Computed values

At the RPBE level, Au4CuAgSn6 (P3m1) (remark: doubtful: it includes the strain energy of another functional's geometry) shows a mixing enthalpy with respect to P-6m2 Au2CuSn3 and P-6m2 Au2AgSn3 of 0.716 meV atom⁻¹.